Simulation summary

orthorhombic Ca7Tl2N2Te (space group Cmmm)
functional: r2SCAN+rVV10
volume: 23.4 Å³/atom

Ca2Pd2In (space group C2/c)
functional: r2SCAN, from the optical spectrum
plasma energy of the free electrons: 3.02 eV

Th3Ru (space group I-42m)
functional: DFT-r2SCAN
volume: 27.1 Å³/atom

B3As2PO12 (space group C2)
functional: DFT-r2SCAN
remark: without LO-TO splitting
top optical phonon: 1234 cm-1

NaSCN (space group Pmn21)
functional: DFT-r2SCAN
electronic permittivity: 2.75
lowest optical vibration at Γ: 57 cm⁻¹
highest vibration at Γ, with the longitudinal shift: 2111 cm⁻¹
mean frequency of the polar vibrations: 170 cm⁻¹

hexagonal Rb2C3O3 (space group P-62m)
functional: DFT-r2SCAN
density: 3.05 g/cm³
energy above competing phases: 421 meV/atom
cohesive energy: 5.10 eV/atom

trigonal RbIrPbH6 (space group P3m1)
functional: DFT-r2SCAN
energy of formation: -0.20 eV/atom

Cs3K2ThP3 (space group C2/m)
functional: DFT-HSE06
computed band gap: 1.54 eV

hexagonal NaBeSb (space group P63/mmc)
functional: DFT-HSE06
static permittivity: 12.7

cubic Rb2ScReO6 (space group Fm-3m)
functional: r2SCAN, of the electrons alone, at long wavelengths
refractive index: 2.268
birefringence: 0.000

Pt7Al (space group P4/mmm)
functional: DFT-PBEsol
logarithmic mean energy of the phonons that couple: 11.4 meV
London penetration depth without defects: 48 nm
coherence length without defects: 403 nm
product of λ and the phonons' mean square energy: 96 meV²

CsKMo2S6 (space group P1)
functional: DFT-HSE06
computed least direct gap: 2.30 eV